Simulation summary

crystal & symmetry & system & functional & remark & result \\
\hline
ZrSnSTe$_{3}$ & - & two-dimensional (2D) nanosheet & LDA & doubtful & work function 5.3 eV \\
ordered In$_{0.5}$Ga$_{0.5}$Se & P6$_{3}$mc & two-dimensional (2D) nanosheet, 2 layers & HSE06@PBE & - & calculated band gap 1.7 eV \\
Pd2GeSi & Pmn21 & - & PBE & - & lattice constant a 3.471 Å; lattice constant b 5.817 Å; lattice constant c 6.273 Å; density 8.221 g/cm³; mean distance to the nearest neighbour 2.498 Å; shortest distance between two atoms 2.454 Å \\
LiH$_{2}$N & C2 & - & BLYP & - & calculated widest gap near the Fermi level 3.551 eV; calculated gap between filled and empty levels 3.551 eV \\
GeSi$_{2}$N$_{4}$ & P2$_{1}$/m & (010) slab, 5.9 Å film & PBE & - & ionization energy 6.2 eV \\
ScYAlN$_{3}$ & P3m1 & (11-20) slab, 7.9 Å film & PBE & - & electron affinity 2.4 eV \\
GaAl$_{5}$AsP$_{5}$ & Pmm2 & - & PET-OMat-S (machine-learned potential) & - & energy of formation -0.6 eV/atom \\
ferroelectric LiTaO3 & R3c & (11-20) surface, 10.4 Å film & LDA & doubtful: it includes the strain energy of another functional's geometry & surface energy 1.6 J/m2 \\
PtNi$_{6}$ & C2/m & (100) slab, 5.0 Å film & MACE-MPA-0 (machine-learned potential) & - & surface energy 2.5 J/m2 \\
ordered CdS$_{0.5}$Se$_{0.5}$ & P3m1 & Cl incorporated on the S sublattice, 1 in 9 & revPBE+D3(BJ) & doubtful: it includes the strain energy of another functional's geometry & substitution energy 0.7 eV \\
Al$_{6}$As$_{3}$PSb$_{2}$ & C2 & - & PBE0 & doubtful: it includes the strain energy of another functional's geometry & energy of mixing from Al3As2Sb and Al3P2Sb in the I-4m2 structure 1.435 meV/atom \\
K$_{2}$SnGeSb$_{2}$ & P3m1 & In incorporated on the Sn sublattice (site 1 of 2), 1 in 8 & r2SCAN & - & substitution energy 0.5 eV \\
V2N3 & P-3m1 & - & PBEsol & - & lattice constant a 2.780 Å; lattice constant c 6.195 Å \\
rock-salt lithium bromide & - & (001) slab, 10.8 Å film & LDA & - & ionization energy 6.7 eV \\
TiIrSi2 & P21/m & (001) surface, 6.0 Å film & PBEsol & - & work function 4.9 eV \\
rock-salt yttrium monoselenide & - & (001) slab, 11.4 Å film & optB86b-vdW & - & density of states within about 0.2 eV of the Fermi level 0.509 states/eV per atom \\